Computed values

orthorhombic Ra4TeI5 (space group Immm, orthorhombic) | r2SCAN+rVV10 | plasma frequency 1.66 eV | rms Fermi velocity 3.86 ×10⁵ m/s | resistivity times mean free path 79.0 ×10⁻¹⁶ Ω m² | lowest plasma frequency 0.58 eV | highest plasma frequency 2.12 eV | resistivity times mean free path along best axis 49.7 ×10⁻¹⁶ Ω m²
antiperovskite Nd3PbN | r2SCAN+rVV10 | plasma frequency 4.11 eV | rms Fermi velocity 5.25 ×10⁵ m/s | resistivity times mean free path 15.6 ×10⁻¹⁶ Ω m²
Fe3Rh (space group P4/mmm) | r²SCAN | plasma frequency 5.30 eV | rms Fermi velocity 6.64 ×10⁵ m/s | resistivity times mean free path 14.1 ×10⁻¹⁶ Ω m² | lowest plasma frequency 5.17 eV | highest plasma frequency 5.36 eV | resistivity times mean free path along best axis 13.5 ×10⁻¹⁶ Ω m²
Sr2Cu4AlGe3 (space group P-4m2) | r²SCAN | plasma frequency 5.27 eV | rms Fermi velocity 7.02 ×10⁵ m/s | resistivity times mean free path 12.9 ×10⁻¹⁶ Ω m² | lowest plasma frequency 4.52 eV | highest plasma frequency 5.60 eV | resistivity times mean free path along best axis 11.3 ×10⁻¹⁶ Ω m²
orthorhombic Ti6Fe5Ir (space group Cmmm, orthorhombic) | r²SCAN | plasma frequency 3.86 eV | rms Fermi velocity 4.15 ×10⁵ m/s | resistivity times mean free path 14.8 ×10⁻¹⁶ Ω m² | lowest plasma frequency 3.76 eV | highest plasma frequency 3.99 eV | resistivity times mean free path along best axis 14.0 ×10⁻¹⁶ Ω m²
cubic Y4IrAg (space group F-43m, cubic) | r²SCAN | plasma frequency 1.29 eV | rms Fermi velocity 1.40 ×10⁵ m/s | resistivity times mean free path 46.2 ×10⁻¹⁶ Ω m²
SrPd5As2 (space group Immm) | r²SCAN | plasma frequency 3.27 eV | rms Fermi velocity 3.25 ×10⁵ m/s | resistivity times mean free path 16.8 ×10⁻¹⁶ Ω m² | lowest plasma frequency 2.96 eV | highest plasma frequency 3.65 eV | resistivity times mean free path along best axis 14.4 ×10⁻¹⁶ Ω m²
orthorhombic CaScGa2 (space group Amm2, orthorhombic) | r²SCAN | plasma frequency 2.60 eV | rms Fermi velocity 3.73 ×10⁵ m/s | resistivity times mean free path 29.9 ×10⁻¹⁶ Ω m² | lowest plasma frequency 1.17 eV | highest plasma frequency 4.01 eV | resistivity times mean free path along best axis 12.9 ×10⁻¹⁶ Ω m²
orthorhombic BaRh2Zn (space group Pmmn, orthorhombic) | r²SCAN | plasma frequency 2.28 eV | rms Fermi velocity 2.33 ×10⁵ m/s | resistivity times mean free path 29.2 ×10⁻¹⁶ Ω m² | lowest plasma frequency 1.34 eV | highest plasma frequency 2.75 eV | resistivity times mean free path along best axis 19.9 ×10⁻¹⁶ Ω m²
hexagonal Ho2Co12P7 (space group P-6, hexagonal) | r²SCAN | plasma frequency 1.44 eV | rms Fermi velocity 1.51 ×10⁵ m/s | resistivity times mean free path 37.9 ×10⁻¹⁶ Ω m² | lowest plasma frequency 1.14 eV | highest plasma frequency 1.91 eV | resistivity times mean free path along best axis 20.6 ×10⁻¹⁶ Ω m²
tetragonal SmPtSi (space group I4_1md, tetragonal) | r²SCAN | plasma frequency 3.89 eV | rms Fermi velocity 4.43 ×10⁵ m/s | resistivity times mean free path 15.3 ×10⁻¹⁶ Ω m² | lowest plasma frequency 3.62 eV | highest plasma frequency 4.01 eV | resistivity times mean free path along best axis 13.8 ×10⁻¹⁶ Ω m²
monoclinic Mo2Mn4Zn3C3 (space group C2/c, monoclinic) | r²SCAN | plasma frequency 0.82 eV | rms Fermi velocity 1.81 ×10⁵ m/s | resistivity times mean free path 149 ×10⁻¹⁶ Ω m² | lowest plasma frequency 0.57 eV | highest plasma frequency 0.97 eV | resistivity times mean free path along best axis 114 ×10⁻¹⁶ Ω m²
orthorhombic La4AsP2O (space group Cmcm, orthorhombic) | r2SCAN+rVV10 | plasma frequency 2.11 eV | rms Fermi velocity 3.34 ×10⁵ m/s | resistivity times mean free path 39.4 ×10⁻¹⁶ Ω m² | lowest plasma frequency 0.92 eV | highest plasma frequency 2.81 eV | resistivity times mean free path along best axis 22.8 ×10⁻¹⁶ Ω m²
orthorhombic CsPdPu2S4 (space group Cmcm, orthorhombic) | r²SCAN | plasma frequency 1.07 eV | rms Fermi velocity 1.45 ×10⁵ m/s | resistivity times mean free path 74.1 ×10⁻¹⁶ Ω m² | lowest plasma frequency 0.19 eV | highest plasma frequency 1.72 eV | resistivity times mean free path along best axis 30.9 ×10⁻¹⁶ Ω m²
tetragonal Y2Pt4ZnAl3 (space group P-4m2, tetragonal) | r²SCAN | plasma frequency 4.48 eV | rms Fermi velocity 5.49 ×10⁵ m/s | resistivity times mean free path 14.0 ×10⁻¹⁶ Ω m² | lowest plasma frequency 3.43 eV | highest plasma frequency 4.93 eV | resistivity times mean free path along best axis 11.4 ×10⁻¹⁶ Ω m²
HfIrPt (space group Cmcm) | r²SCAN | plasma frequency 4.40 eV | rms Fermi velocity 4.48 ×10⁵ m/s | resistivity times mean free path 12.7 ×10⁻¹⁶ Ω m² | lowest plasma frequency 3.78 eV | highest plasma frequency 4.95 eV | resistivity times mean free path along best axis 10.6 ×10⁻¹⁶ Ω m²
orthorhombic YHfIr (space group Pnma, orthorhombic) | r²SCAN | plasma frequency 2.51 eV | rms Fermi velocity 2.52 ×10⁵ m/s | resistivity times mean free path 22.1 ×10⁻¹⁶ Ω m² | lowest plasma frequency 2.10 eV | highest plasma frequency 3.03 eV | resistivity times mean free path along best axis 16.0 ×10⁻¹⁶ Ω m²
orthorhombic TaNiCu2 (space group Pmmn, orthorhombic) | r²SCAN | plasma frequency 4.02 eV | rms Fermi velocity 3.98 ×10⁵ m/s | resistivity times mean free path 12.9 ×10⁻¹⁶ Ω m² | lowest plasma frequency 2.53 eV | highest plasma frequency 5.32 eV | resistivity times mean free path along best axis 7.83 ×10⁻¹⁶ Ω m²
tetragonal Y2Pt4Ga3Si (space group P-4m2, tetragonal) | r²SCAN | plasma frequency 3.91 eV | rms Fermi velocity 6.10 ×10⁵ m/s | resistivity times mean free path 19.8 ×10⁻¹⁶ Ω m² | lowest plasma frequency 2.07 eV | highest plasma frequency 4.57 eV | resistivity times mean free path along best axis 14.5 ×10⁻¹⁶ Ω m²
Pt5SiAs (space group P4/mmm) | r²SCAN | plasma frequency 3.63 eV | rms Fermi velocity 3.71 ×10⁵ m/s | resistivity times mean free path 15.3 ×10⁻¹⁶ Ω m² | lowest plasma frequency 3.17 eV | highest plasma frequency 3.84 eV | resistivity times mean free path along best axis 14.5 ×10⁻¹⁶ Ω m²
tetragonal Ca2MgZn3In4 (space group P-4m2, tetragonal) | r²SCAN | plasma frequency 5.39 eV | rms Fermi velocity 8.30 ×10⁵ m/s | resistivity times mean free path 14.9 ×10⁻¹⁶ Ω m² | lowest plasma frequency 3.75 eV | highest plasma frequency 6.04 eV | resistivity times mean free path along best axis 12.2 ×10⁻¹⁶ Ω m²
tetragonal CuAmOTe (space group P4/nmm, tetragonal) | r²SCAN | plasma frequency 1.50 eV | rms Fermi velocity 1.82 ×10⁵ m/s | resistivity times mean free path 47.5 ×10⁻¹⁶ Ω m² | lowest plasma frequency 0.58 eV | highest plasma frequency 1.79 eV | resistivity times mean free path along best axis 34.9 ×10⁻¹⁶ Ω m²
BaSrCa2Ni (space group P4/mmm) | r²SCAN | plasma frequency 2.49 eV | rms Fermi velocity 3.74 ×10⁵ m/s | resistivity times mean free path 33.1 ×10⁻¹⁶ Ω m² | lowest plasma frequency 2.45 eV | highest plasma frequency 2.56 eV | resistivity times mean free path along best axis 31.1 ×10⁻¹⁶ Ω m²
tetragonal Zr5Rh4Cu (space group P4/mmm, tetragonal) | r²SCAN | plasma frequency 5.02 eV | rms Fermi velocity 4.33 ×10⁵ m/s | resistivity times mean free path 9.22 ×10⁻¹⁶ Ω m² | lowest plasma frequency 3.33 eV | highest plasma frequency 5.68 eV | resistivity times mean free path along best axis 7.18 ×10⁻¹⁶ Ω m²
NiAs-type CuSn (space group P63/mmc) | r²SCAN | plasma frequency 8.18 eV | rms Fermi velocity 12.4 ×10⁵ m/s | resistivity times mean free path 9.40 ×10⁻¹⁶ Ω m² | lowest plasma frequency 7.28 eV | highest plasma frequency 8.59 eV | resistivity times mean free path along best axis 8.66 ×10⁻¹⁶ Ω m²
monoclinic PdRhTe4 (space group P2/m, monoclinic) | r2SCAN+rVV10 | plasma frequency 4.44 eV | rms Fermi velocity 7.65 ×10⁵ m/s | resistivity times mean free path 20.2 ×10⁻¹⁶ Ω m² | lowest plasma frequency 3.55 eV | highest plasma frequency 5.02 eV | resistivity times mean free path along best axis 15.6 ×10⁻¹⁶ Ω m²
Sc5Ir6Ga (space group Immm) | r²SCAN | plasma frequency 1.98 eV | rms Fermi velocity 4.97 ×10⁵ m/s | resistivity times mean free path 66.4 ×10⁻¹⁶ Ω m² | lowest plasma frequency 1.85 eV | highest plasma frequency 2.06 eV | resistivity times mean free path along best axis 64.1 ×10⁻¹⁶ Ω m²
hexagonal PrPt4B (space group P6/mmm, hexagonal) | r²SCAN | plasma frequency 3.92 eV | rms Fermi velocity 6.02 ×10⁵ m/s | resistivity times mean free path 20.9 ×10⁻¹⁶ Ω m² | lowest plasma frequency 2.63 eV | highest plasma frequency 5.67 eV | resistivity times mean free path along best axis 10.9 ×10⁻¹⁶ Ω m²
Zr4Rh12P (space group Im-3m) | r²SCAN | plasma frequency 4.00 eV | rms Fermi velocity 3.45 ×10⁵ m/s | resistivity times mean free path 12.4 ×10⁻¹⁶ Ω m²
hexagonal La2Pd6Si3 (space group P-62m, hexagonal) | r²SCAN | plasma frequency 3.17 eV | rms Fermi velocity 3.40 ×10⁵ m/s | resistivity times mean free path 20.6 ×10⁻¹⁶ Ω m² | lowest plasma frequency 3.11 eV | highest plasma frequency 3.29 eV | resistivity times mean free path along best axis 16.7 ×10⁻¹⁶ Ω m²
orthorhombic ScCoIr2B2 (space group Cmmm, orthorhombic) | r²SCAN | plasma frequency 3.68 eV | rms Fermi velocity 5.19 ×10⁵ m/s | resistivity times mean free path 19.6 ×10⁻¹⁶ Ω m² | lowest plasma frequency 2.76 eV | highest plasma frequency 4.38 eV | resistivity times mean free path along best axis 14.8 ×10⁻¹⁶ Ω m²
tetragonal ScTaFeRu (space group P4mm, tetragonal) | r²SCAN | plasma frequency 3.44 eV | rms Fermi velocity 4.92 ×10⁵ m/s | resistivity times mean free path 21.5 ×10⁻¹⁶ Ω m² | lowest plasma frequency 2.88 eV | highest plasma frequency 3.69 eV | resistivity times mean free path along best axis 18.7 ×10⁻¹⁶ Ω m²